[r²SCAN] CaY3S4 (Pmmm): reflectance (450 nm) = 15 %, reflectance (550 nm) = 64 %, reflectance (633 nm) = 78 %, reflectance (650 nm) = 79 %
[r²SCAN] orthorhombic hafnium palladium phosphide (Hf2Pd8P) (Immm): reflectance (450 nm) = 50 %, reflectance (550 nm) = 48 %, reflectance (633 nm) = 45 %, reflectance (650 nm) = 45 %
[r²SCAN] tetragonal intermetallic FePd3Cu2 (P4/mmm): reflectance (450 nm) = 60 %, reflectance (550 nm) = 65 %, reflectance (633 nm) = 67 %, reflectance (650 nm) = 68 %
[r²SCAN] tetragonal intermetallic YCoSn3 (I4mm): reflectance (450 nm) = 50 %, reflectance (550 nm) = 56 %, reflectance (633 nm) = 57 %, reflectance (650 nm) = 57 %
[r²SCAN] rhombohedral Ti3ON (R3c): reflectance (450 nm) = 48 %, reflectance (550 nm) = 50 %, reflectance (633 nm) = 48 %, reflectance (650 nm) = 48 %
[r²SCAN] TaNbRuPt (Pmmm): reflectance (450 nm) = 60 %, reflectance (550 nm) = 59 %, reflectance (633 nm) = 54 %, reflectance (650 nm) = 53 %
[r²SCAN] cubic intermetallic ScPdZn2 (Fm-3m): reflectance (450 nm) = 36 %, reflectance (550 nm) = 50 %, reflectance (633 nm) = 63 %, reflectance (650 nm) = 62 %
[r²SCAN] CaMgSi2 (Pnma): reflectance (450 nm) = 44 %, reflectance (550 nm) = 40 %, reflectance (633 nm) = 40 %, reflectance (650 nm) = 40 %
[r²SCAN] orthorhombic intermetallic ZrRuRhZn (Pmmm): reflectance (450 nm) = 51 %, reflectance (550 nm) = 52 %, reflectance (633 nm) = 47 %, reflectance (650 nm) = 46 %
[r²SCAN] monoclinic LaYCo2Sn2C (Cm): reflectance (450 nm) = 44 %, reflectance (550 nm) = 46 %, reflectance (633 nm) = 48 %, reflectance (650 nm) = 49 %
[r²SCAN] Cr2IrC (R3m): reflectance (450 nm) = 67 %, reflectance (550 nm) = 67 %, reflectance (633 nm) = 63 %, reflectance (650 nm) = 63 %
[r²SCAN] monoclinic sodium gold silicide (Na2Au2Si) (C2/c): reflectance (450 nm) = 53 %, reflectance (550 nm) = 52 %, reflectance (633 nm) = 52 %, reflectance (650 nm) = 52 %
[r²SCAN] Hf3Co4Zn (R-3m): reflectance (450 nm) = 49 %, reflectance (550 nm) = 48 %, reflectance (633 nm) = 47 %, reflectance (650 nm) = 48 %
[r²SCAN] tetragonal intermetallic HfZr2TiCu2 (P4mm): reflectance (450 nm) = 61 %, reflectance (550 nm) = 59 %, reflectance (633 nm) = 56 %, reflectance (650 nm) = 58 %
[r²SCAN] A15 V3Si (Pm-3n): reflectance (450 nm) = 59 %, reflectance (550 nm) = 59 %, reflectance (633 nm) = 60 %, reflectance (650 nm) = 60 %
[r²SCAN] orthorhombic intermetallic Y6Au5Ga (Immm): reflectance (450 nm) = 39 %, reflectance (550 nm) = 43 %, reflectance (633 nm) = 47 %, reflectance (650 nm) = 48 %
[r²SCAN] orthorhombic yttrium zirconium copper silicide (Y2ZrCu4Si4) (Immm): reflectance (450 nm) = 51 %, reflectance (550 nm) = 50 %, reflectance (633 nm) = 47 %, reflectance (650 nm) = 47 %
[r²SCAN] ScCu2Al2 (I4/mmm): reflectance (450 nm) = 49 %, reflectance (550 nm) = 53 %, reflectance (633 nm) = 57 %, reflectance (650 nm) = 56 %
[r²SCAN] Ta2V3Pt (P63/mmc): reflectance (450 nm) = 59 %, reflectance (550 nm) = 60 %, reflectance (633 nm) = 59 %, reflectance (650 nm) = 59 %
[r²SCAN] orthorhombic intermetallic Y2NiSn6 (Cmmm): reflectance (450 nm) = 54 %, reflectance (550 nm) = 57 %, reflectance (633 nm) = 61 %, reflectance (650 nm) = 61 %
[r²SCAN] tetragonal erbium titanium silicide (ErTiSi) (P4/nmm): reflectance (450 nm) = 53 %, reflectance (550 nm) = 47 %, reflectance (633 nm) = 47 %, reflectance (650 nm) = 46 %
[r²SCAN+rVV10] hexagonal intermetallic Ca2InBi2 (P63/mmc): reflectance (450 nm) = 42 %, reflectance (550 nm) = 45 %, reflectance (633 nm) = 53 %, reflectance (650 nm) = 54 %
[r²SCAN] cubic intermetallic MgZn4Al (F-43m): reflectance (450 nm) = 85 %, reflectance (550 nm) = 88 %, reflectance (633 nm) = 88 %, reflectance (650 nm) = 88 %
[r²SCAN] Ti4TaNi5Sn5 (R3m): reflectance (450 nm) = 51 %, reflectance (550 nm) = 54 %, reflectance (633 nm) = 54 %, reflectance (650 nm) = 54 %
[r²SCAN] Mg2Ir3Al9 (Cmcm): reflectance (450 nm) = 44 %, reflectance (550 nm) = 50 %, reflectance (633 nm) = 52 %, reflectance (650 nm) = 53 %
[r²SCAN] AmZn5 (P6/mmm): reflectance (450 nm) = 59 %, reflectance (550 nm) = 57 %, reflectance (633 nm) = 58 %, reflectance (650 nm) = 58 %
[r²SCAN] MgAg2In (P63/mmc): reflectance (450 nm) = 67 %, reflectance (550 nm) = 64 %, reflectance (633 nm) = 59 %, reflectance (650 nm) = 58 %
[r²SCAN] hexagonal yttrium nickel silicide (YNiSi) (P-6m2): reflectance (450 nm) = 35 %, reflectance (550 nm) = 62 %, reflectance (633 nm) = 66 %, reflectance (650 nm) = 66 %
[r²SCAN] Y4Zn2InAl (R-3m): reflectance (450 nm) = 55 %, reflectance (550 nm) = 55 %, reflectance (633 nm) = 55 %, reflectance (650 nm) = 54 %
[r²SCAN] BaSr2CaAu (P4/mmm): reflectance (450 nm) = 53 %, reflectance (550 nm) = 58 %, reflectance (633 nm) = 55 %, reflectance (650 nm) = 56 %
[r²SCAN] Ag4Ga5Al (P2/m): reflectance (450 nm) = 76 %, reflectance (550 nm) = 78 %, reflectance (633 nm) = 79 %, reflectance (650 nm) = 79 %
[r²SCAN] Li2BaAl2Ge2 (R-3m): reflectance (450 nm) = 49 %, reflectance (550 nm) = 52 %, reflectance (633 nm) = 52 %, reflectance (650 nm) = 50 %